Computed values

Formula; Case; Theory; Remark; O K-edge absorption threshold (taken at a cross-section of 0.25 Mb) [eV]; Centre of gravity of the oxygen K-edge X-ray absorption spectrum over 528–548 eV [eV]; Energy position of peak 1 of 3 in the O K-edge X-ray absorption near-edge structure [eV]; Photon energy of O K-edge absorption peak 2 of 3 [eV]; E_peak (O K-edge absorption, peak 3 of 3) [eV]
amorphous InGaZnO4 of low density (5.24 g/cm³); "O atom (of a hydroxyl; neighbours In at 2.22 Å (which has 5 O), In at 2.25 Å (6 O), In at 2.30 Å (5 O); H at 0.969 Å; 0.97 Å from the defect) at interstitial H (charge +1; as a hydroxyl; nearest metals In at 2.6 Å, In at 2.7 Å, In at 2.7 Å, Zn at 2.7 Å and Zn at 3.6 Å), 1 eV broadening, energy scale calibrated to ZnO's measured peak"; LAK with a full core hole on r2SCAN geometries; "such values missed their lab check; a learned potential made the glass"; 533.23; 539.18; 535.0; 537.3; 539.6